First-principles data

At the r2SCAN+rVV10 level, Mn1 Na2 O4 Si1 [Pc, no. 7] shows a maximum spin magnetic moment on a single atom of 4.174 μB.
According to SOGGA11, a neutral V_Se center (site 3 of 4) in Hf3 Se8 Ta1 [P-3m1, no. 164] (36-atom cell, from the pure elements) (remark: doubtful: it includes the strain energy of another functional's geometry) has an E_f of 3.1 eV.